Simulation summary

r²SCAN predicts that the Sn-decorated (11-24)[1-100] symmetric tilt grain boundary in hcp Ru (solute coverage of 1.55 nm⁻²) (remark: this method missed its lab check) has an impurity segregation energy at its preferred segregation site, relative to its preferred site in bulk ruthenium (negative if bound) of -1.13 eV.